compound & system & functional & remark & result \\
\hline
amorphous InGaZnO4 (a-InGaZnO4) & O atom (neighbours Zn at 1.90 Å (which has 3 O), Zn at 2.00 Å (4 O), In at 2.17 Å (5 O); 2.03 Å from the defect) at an O vacancy (charge +2; the missing O was bonded to 1 In and 3 Zn; nearest metals Zn at 2.2 Å, In at 2.2 Å, Zn at 2.4 Å, Zn at 2.5 Å and Zn at 3.3 Å) & HSE06 on r2SCAN geometries & such values missed their lab check; a learned potential made the glass & oxygen-17 quadrupolar coupling C_Q 2.48 MHz; EFG asymmetry parameter η 0.77 \\
amorphous In-Ga-Zn oxide (In:Ga:Zn = 1:2:1) & O atom (bonded to 1 In and 2 Ga; 3.13 Å from the defect) at interstitial H (charge -1; as H on metal; nearest metals Ga at 1.6 Å, Zn at 2.1 Å, Ga at 2.7 Å, Ga at 3.1 Å and Ga at 3.2 Å) & LAK on r2SCAN geometries & such values missed their lab check; a learned potential made the glass; usually not the lowest form at this charge; includes a lasting rearrangement of the glass & oxygen-17 quadrupolar coupling C_Q 4.43 MHz \\
amorphous In-Ga-Zn oxide (In:Ga:Zn = 2:1:2) & O atom (bonded to 1 In and 3 Zn at 1.97 to 2.15 Å), defect-free, quenched sample 1 & r²SCAN & such values missed their lab check; a learned potential made the glass; the sign means little, as η is near 1 & oxygen-17 quadrupolar coupling C_Q -2.20 MHz; EFG asymmetry parameter η 0.93 \\
amorphous In-Ga-Zn oxide (In:Ga:Zn = 2:1:1) & O atom (bonded to 2 In and 1 Zn; 2.77 Å from the defect) at an O vacancy (charge 0; the missing O was bonded to 3 In and 1 Zn; nearest metals Zn at 1.8 Å, In at 1.9 Å, In at 2.1 Å, In at 2.2 Å and In at 3.6 Å) & HSE06 on r2SCAN geometries & such values missed their lab check; a learned potential made the glass; includes a lasting rearrangement of the glass; the sign means little, as η is near 1 & oxygen-17 quadrupolar coupling C_Q 2.69 MHz \\
amorphous Ga2O3 (a-Ga2O3) & O atom (bonded to 3 Ga; 2.81 Å from the defect) (the higher in coupling of 2 such) at interstitial H (charge -1; as H on metal; nearest metals Ga at 1.6 Å, Ga at 2.2 Å, Ga at 2.5 Å, Ga at 2.6 Å and Ga at 3.2 Å) & LAK on r2SCAN geometries & such values missed their lab check; a learned potential made the glass; usually not the lowest form at this charge; includes a lasting rearrangement of the glass & oxygen-17 quadrupolar coupling C_Q 5.71 MHz \\
amorphous Ga-Zn-O with Ga:Zn = 1:2 & O atom (bonded to 4 Zn; 3.27 Å from the defect) at interstitial H (charge +1; as a hydroxyl; nearest metals Zn at 2.5 Å, Zn at 2.5 Å, Zn at 2.7 Å, Zn at 2.9 Å and Zn at 3.2 Å) & r²SCAN & such values missed their lab check; a learned potential made the glass; includes a lasting rearrangement of the glass & oxygen-17 quadrupolar coupling C_Q 1.79 MHz; EFG asymmetry parameter η 0.26 \\
amorphous In-Ga-Zn oxide (In:Ga:Zn = 2:2:1) & O atom (bonded to 2 In and 1 Ga; 3.92 Å from the defect) at interstitial H (charge -1; as H on metal; nearest metals In at 1.9 Å, In at 1.9 Å, Zn at 3.0 Å, Ga at 3.3 Å and In at 3.4 Å) & r²SCAN & such values missed their lab check; a learned potential made the glass; usually not the lowest form at this charge & oxygen-17 quadrupolar coupling C_Q -3.61 MHz; EFG asymmetry parameter η 0.60 \\
amorphous In-Zn-O with In:Zn = 1:1 & O atom (bonded to 4 In and 1 Zn; to 3 In and 1 Zn without the defect; 3.89 Å from the defect) at an O vacancy holding one H (charge -1; as H on metal; the missing O was bonded to 2 In and 1 Zn; nearest metals In at 1.6 Å, In at 1.8 Å, Zn at 2.3 Å, In at 3.2 Å and In at 3.3 Å) & HSE06 on r2SCAN geometries & such values missed their lab check; a learned potential made the glass; the structure isn't a minimum in HSE06; it may ionize in a larger cell; metals trap two of the electrons, and in HSE06 such forms are almost never as stable as charge +1; the sign means little, as η is near 1 & oxygen-17 quadrupolar coupling C_Q 1.35 MHz \\
amorphous mixed oxide of indium, gallium and zinc in the atomic proportions 1:1:2 & O atom (bonded to 1 Ga and 2 Zn; 3.71 Å from the defect) at interstitial H (charge -1; as a hydroxyl; nearest metals Ga at 2.3 Å, Zn at 2.4 Å, Zn at 2.5 Å, Zn at 2.5 Å and In at 3.1 Å) & HSE06 on r2SCAN geometries & such values missed their lab check; a learned potential made the glass; it may ionize in a larger cell; metals trap two of the electrons, and in HSE06 such forms are almost never as stable as charge +1 & oxygen-17 quadrupolar coupling C_Q 5.22 MHz \\
amorphous In-Ga-Zn oxide (In:Ga:Zn = 3:1:2) & O atom (bonded to 1 In, 1 Ga and 1 Zn; 2.91 Å from the defect) at an O vacancy holding one H (charge -1; as H on metal; the missing O was bonded to 2 In, 1 Ga and 1 Zn; nearest metals Ga at 1.9 Å, Zn at 1.9 Å, In at 2.1 Å, In at 2.3 Å and In at 3.7 Å) & r²SCAN & such values missed their lab check; a learned potential made the glass; metals trap two of the electrons, and in HSE06 such forms are almost never as stable as charge +1 & oxygen-17 quadrupolar coupling C_Q 4.48 MHz; EFG asymmetry parameter η 0.10 \\
amorphous In2O3 & O atom (bonded to 4 In; 2.78 Å from the defect) at interstitial H (charge -1; as H on metal; nearest metals In at 1.8 Å, In at 2.2 Å, In at 2.8 Å, In at 3.4 Å and In at 3.5 Å) & LAK on r2SCAN geometries & such values missed their lab check; a learned potential made the glass; usually not the lowest form at this charge & oxygen-17 quadrupolar coupling C_Q -1.85 MHz \\
amorphous mixed oxide of indium, gallium and zinc in the atomic proportions 2:3:1 & O atom (bonded to 2 In and 1 Ga; 3.71 Å from the defect) at an O vacancy (charge 0; the missing O was bonded to 2 In and 1 Ga; nearest metals In at 2.2 Å, In at 2.3 Å, Ga at 2.9 Å, In at 3.0 Å and Zn at 3.4 Å) & r²SCAN & such values missed their lab check; a learned potential made the glass; it may ionize in a larger cell & oxygen-17 quadrupolar coupling C_Q 4.09 MHz; EFG asymmetry parameter η 0.89 \\
amorphous mixed oxide of indium, gallium and zinc in the atomic proportions 10:1:1 & O atom (bonded to 3 In and 1 Zn; 3.58 Å from the defect) at an O vacancy (charge 0; the missing O was bonded to 3 In; nearest metals In at 2.0 Å, In at 2.1 Å, In at 2.3 Å, In at 2.9 Å and Zn at 3.2 Å) & LAK on r2SCAN geometries & such values missed their lab check; a learned potential made the glass; it may ionize in a larger cell & oxygen-17 quadrupolar coupling C_Q 3.19 MHz \\
amorphous mixed oxide of indium, gallium and zinc in the atomic proportions 1:3:2 & O atom (bonded to 2 In, 1 Ga and 1 Zn; 2.58 Å from the defect) at an O vacancy (charge 0; the missing O was bonded to 3 In and 1 Ga; nearest metals Ga at 1.7 Å, In at 2.2 Å, In at 2.5 Å, In at 2.6 Å and Zn at 3.1 Å) & HSE06 on r2SCAN geometries & such values missed their lab check; a learned potential made the glass & oxygen-17 quadrupolar coupling C_Q 3.61 MHz \\
amorphous mixed oxide of indium, gallium and zinc in the atomic proportions 5:1:6 & O atom (bonded to 1 In, 1 Ga and 2 Zn; 2.84 Å from the defect) at an O vacancy holding one H (charge +1; as H on metal; the missing O was bonded to 1 In, 1 Ga and 2 Zn; nearest metals Zn at 1.9 Å, In at 2.0 Å, Ga at 2.9 Å, Zn at 3.5 Å and Zn at 3.6 Å) & r²SCAN & such values missed their lab check; a learned potential made the glass; includes a lasting rearrangement of the glass & oxygen-17 quadrupolar coupling C_Q 1.65 MHz; EFG asymmetry parameter η 0.72 \\
amorphous mixed oxide of indium, gallium and zinc in the atomic proportions 1:3:6 & O atom (bonded to 1 Ga and 2 Zn at 1.83 to 1.96 Å), defect-free, quenched sample 2 & HSE06 on r2SCAN geometries & such values missed their lab check; a learned potential made the glass & oxygen-17 quadrupolar coupling C_Q 3.79 MHz \\
amorphous In-Zn-O with In:Zn = 1:2 & O atom (bonded to 3 In and 1 Zn; 2.37 Å from the defect) at an O vacancy holding two H (charge 0; as two H on metals; the missing O was bonded to 4 In; nearest metals In at 2.3 Å, In at 2.6 Å, In at 2.6 Å, In at 2.8 Å and Zn at 3.0 Å) & LAK on r2SCAN geometries & such values missed their lab check; a learned potential made the glass & oxygen-17 quadrupolar coupling C_Q 2.60 MHz \\
amorphous mixed oxide of indium, gallium and zinc in the atomic proportions 4:1:1 & O atom (bonded to 3 In; 2.31 Å from the defect) at an O vacancy holding one H (charge +1; as H on metal; the missing O was bonded to 4 In; nearest metals In at 2.0 Å, In at 2.1 Å, In at 2.2 Å, In at 2.8 Å and In at 3.7 Å) & HSE06 on r2SCAN geometries & such values missed their lab check; a learned potential made the glass & oxygen-17 quadrupolar coupling C_Q 4.59 MHz \\
amorphous In-Ga-Zn oxide (In:Ga:Zn = 4:2:3) & O atom (bonded to 2 In and 1 Ga at 1.81 to 2.24 Å), defect-free, quenched sample 4 & r2SCAN with semicore states & such values missed their lab check; a learned potential made the glass & oxygen-17 quadrupolar coupling C_Q 4.60 MHz \\
amorphous In-Ga-Zn oxide (In:Ga:Zn = 5:1:3) & O atom (bonded to 3 In and 1 Zn; 3.83 Å from the defect) at an O vacancy (charge +2; the missing O was bonded to 2 In and 1 Zn; nearest metals Zn at 2.0 Å, In at 2.4 Å, In at 2.5 Å, In at 3.4 Å and In at 3.5 Å) & LAK on r2SCAN geometries & such values missed their lab check; a learned potential made the glass & oxygen-17 quadrupolar coupling C_Q -1.54 MHz \\
amorphous In-Zn-O with In:Zn = 1:3 & O atom (bonded to 1 In and 3 Zn; 3.36 Å from the defect) at an O vacancy (charge +2; the missing O was bonded to 3 In and 1 Zn; nearest metals In at 2.0 Å, In at 2.2 Å, In at 2.6 Å, Zn at 2.8 Å and Zn at 2.9 Å) & r²SCAN & such values missed their lab check; a learned potential made the glass; includes a lasting rearrangement of the glass & oxygen-17 quadrupolar coupling C_Q -2.99 MHz; EFG asymmetry parameter η 0.67 \\